We ran ωB97M-V//ωB97X-D3(BJ) on the gas-phase dissociative electron attachment e⁻ + PhNHMe → C7H8N⁻ (SMILES C[N]c1ccccc1) + H (parent molecule: N-methylaniline) (remark: not checked against measurements) and found that its thermochemical threshold energy at 0 K is 2.25 eV.